DFT results

1. hexagonal caesium magnesium chloride, (213̄0) face: r2SCAN surface energy per unit area 0.2 J/m2
2. HfTa3N6 (P21/m), (100) surface: r2SCAN surface energy per unit area 2.2 J/m2
3. SrGe2 (Pnma), (210) surface: r2SCAN surface energy per unit area 0.5 J/m2
4. tetragonal In₂SnTe (I4̄2d), (102) face: r2SCAN+rVV10 surface energy per unit area 0.5 J/m2
5. CdZn3S4 (P-43m), (310) surface: r2SCAN surface energy per unit area 0.7 J/m2
6. orthorhombic Hf₂ZrN₄ (Cmcm), (131) face: r2SCAN+rVV10 surface energy per unit area 2.2 J/m2
7. NiIn5 (Pmma), (111) surface, no spin: r2SCAN surface energy per unit area 0.5 J/m2
8. cubic Zr₃Cu₃C (Fd3̄m), (110) face: r2SCAN surface energy per unit area 2.0 J/m2
9. monoclinic MoMn₂P₁₂ (C2/c), (310) face, spin-unpolarized: r2SCAN surface energy per unit area 1.5 J/m2
10. orthorhombic BeGeN₂ (Pna2₁), (320) face: r2SCAN+rVV10 (remark: may be polar) surface energy per unit area 2.6 J/m2
11. orthorhombic Ca₃AlSb₃ (Pnma), (102) face: r2SCAN surface energy per unit area 0.6 J/m2
12. t-triiron boride (I4̄), (110) face: r2SCAN surface energy per unit area 2.3 J/m2